DFT results

MgZn2-type UNi2, Nb at the U position, 1 in 12 / r²SCAN (remark: doubtful) / energy of substitution: 0.44 eV
tetragonal FeCoPtNi(100) (I-4m2, No. 119), 7.3 Å film / HISS (remark: doubtful: it includes the strain energy of another functional's geometry) / surface energy σ: 1.37 J/m2
hexagonal Nb4NiInC2 (P-6m2, No. 187), neutral In-on-Nb antisite defect (site 2 of 2), 32-atom cell, from the pure elements / r2SCAN+rVV10 / defect formation energy: 2.27 eV
tetragonal Ta5Rh4Pd(101) (P4/mmm, No. 123), 8.4 Å film / MACE-MPA-0 (machine-learned potential) / surface energy σ: 2.42 J/m2